{"compound": "Ti7MoC4 (titanium molybdenum carbide)", "space_group": "R3m, rhombohedral", "system": "neutral Ti vacancy (site 2 of 3), relative to the pure elements, supercell of 24 atoms", "method": "PET-OMAD-S (machine-learned potential)", "formation energy E_f [eV]": 4.65}
{"compound": "CaAgBi intermetallic", "space_group": "Cmc2_1, orthorhombic", "method": "DFT-LDA", "computed energy of the lowest unoccupied state relative to the highest occupied state [eV]": 0.000}
{"compound": "Cd2HgTe3", "space_group": "P3m1", "method": "GGA-PBEsol", "computed energy of the lowest unoccupied state relative to the highest occupied state [eV]": 0.000}
{"compound": "Ti2Ni2CuAl5 intermetallic", "space_group": "P4/mbm, tetragonal", "method": "r²SCAN", "formation enthalpy [eV per atom]": -0.46}
{"compound": "KPbP (potassium lead phosphide)", "space_group": "P6_3mc, hexagonal", "system": "neutral K on the Pb site, relative to the pure elements, supercell of 24 atoms", "method": "SevenNet-0 (machine-learned potential)", "formation energy E_f [eV]": 0.34}
{"compound": "PdCd", "space_group": "P4/mmm", "system": "(110) surface, 10.6 Å film", "method": "DFT-LDA", "density of states N(E) averaged over approximately E_F ± 0.2 eV [states/eV per atom]": 0.348}
{"compound": "Mg3Zr intermetallic", "space_group": "P4/mmm, tetragonal", "method": "r²SCAN", "lattice parameter a [Å]": 3.183, "cell parameter along the c axis [Å]": 8.769}
{"compound": "ordered Ba2Si0.5Ge0.5O4", "space_group": "Pm, monoclinic", "method": "DFT-LDA", "remark": "doubtful: it includes the strain energy of another functional's geometry", "mixing enthalpy with respect to P21/m Ba2SiO4 and P21/m Ba2GeO4 [meV atom⁻¹]": 6.586}
{"compound": "Cd3Mg2ZnSe5Te", "space_group": "Cm, monoclinic", "method": "r²SCAN", "remark": "doubtful", "harmonic average of the effective mass of holes over crystal directions [m0]": 0.380}
{"compound": "Hf2IrSi2 (hafnium iridium silicide)", "space_group": "Immm, orthorhombic", "system": "(1 0 0) surface plane, slab thickness = 3.8 Å", "method": "GGA-PBEsol", "work function φ [eV]": 4.46}
{"compound": "Si7C", "space_group": "I-42m", "system": "N substituting for C, 1 in 8", "method": "HSE", "computed max. energy gap near E_F [eV]": 0.793, "computed energy of the lowest unoccupied state relative to the highest occupied state [eV]": 0.000}
{"compound": "Ti4AuZnC2 (titanium gold zinc carbide)", "space_group": "P-6m2, hexagonal", "system": "(11-20) surface plane, slab thickness = 7.6 Å", "method": "HISS", "computed VBM–CBM gap [eV]": 0.00}
{"compound": "CoNi4Al5 intermetallic", "space_group": "C2/m, monoclinic", "system": "(1 1 0) surface plane, slab thickness = 7.6 Å", "method": "r²SCAN", "average distance from each atom to its closest neighbor [Å]": 2.382, "film thickness measured between the outermost atomic centers [Å]": 6.727, "minimum atomic pair distance r_min [Å]": 2.289}
{"compound": "InAlTe3 (indium aluminum telluride)", "space_group": "P2_1/c, monoclinic", "system": "(0 1 0) surface plane, slab thickness = 16.2 Å", "method": "HSE12+SOC", "remark": "doubtful: the cells may differ in a second way, such as a distortion that only some of them made, so their differences needn't come from the stated change", "computed VBM–CBM gap [eV]": 1.64}
{"compound": "MgNb2S4", "space_group": "Pnnm", "method": "r2SCAN+rVV10", "volume [Å^3/atom]": 17.9}
{"compound": "wurtz-stannite AgCd2GaS4", "system": "Bi on the S site (site 3 of 3), 1/16 substitution", "method": "vdW-DF-cx", "computed energy of the lowest unoccupied state relative to the highest occupied state [eV]": 0.164}